First-principles data

- AgInGa2 (Pmm2), on the lattice of AgInSn2: v2-sregTM (remark: doubtful) D(E) averaged from about 0.2 eV below to about 0.2 eV above EF 0.527 states/eV per atom, mean carrier speed at the Fermi energy 7.086 10⁵ m/s
- AlFeNiTi (F-43m), under biaxial strain of +4.5% in the (001) plane: PBEsol+SOC D(E) averaged from about 0.2 eV below to about 0.2 eV above EF 0.738 states/eV per atom, largest local magnetic moment (spin contribution) 0.273 μB, maximum on-site orbital magnetic moment (absolute value) 0.009 μB
- Au2K (Imma): DFT-PBEsol D(E) averaged from about 0.2 eV below to about 0.2 eV above EF 0.229 states/eV per atom, VRH shear modulus G 15.88 GPa, Hill Young's modulus EH 43.18 GPa, Poisson's ratio νH in the Hill approximation 0.359, speed of sound (longitudinal, polycrystalline) 2.718 km/s, vt (polycrystal) 1.274 km/s
- Cr4Ru (I4/m): revTPSS D(E) averaged from about 0.2 eV below to about 0.2 eV above EF 1.148 states/eV per atom
- LaZnAl (Imm2), +2% biaxial strain in the (001) plane, other dimensions held: DFT-PBEsol D(E) averaged from about 0.2 eV below to about 0.2 eV above EF 0.506 states/eV per atom, energy relative to the unstrained structure 8.149 meV per atom, mean biaxial stress (tension positive) 2.811 GPa
- SrPtAuZn (R3m), on the lattice of SrPtCuZn: DFT-PBEsol D(E) averaged from about 0.2 eV below to about 0.2 eV above EF 0.289 states/eV per atom
- AgCuTa (P4/nmm): DFT-PBEsol D(E) averaged from about 0.2 eV below to about 0.2 eV above EF 0.470 states/eV per atom, elastic constant C11 243.4 GPa, elastic constant C12 121.2 GPa, elastic constant C13 134.1 GPa, elastic constant C33 183.1 GPa, elastic constant C44 65.21 GPa
- PdSn (P213): DFT (LDA) D(E) averaged from about 0.2 eV below to about 0.2 eV above EF 0.294 states/eV per atom
- In2IrZn (P63/mmc): OFR2 D(E) averaged from about 0.2 eV below to about 0.2 eV above EF 0.227 states/eV per atom
- AsNbP2Ta2 (Amm2): mBEEF D(E) averaged from about 0.2 eV below to about 0.2 eV above EF 0.171 states/eV per atom
- A15 PtTi3, external pressure of 4.5 GPa: r²SCAN+SOC D(E) averaged from about 0.2 eV below to about 0.2 eV above EF 1.142 states/eV per atom
- Hf3C2N (I4/mmm): DFT (LDA) D(E) averaged from about 0.2 eV below to about 0.2 eV above EF 0.195 states/eV per atom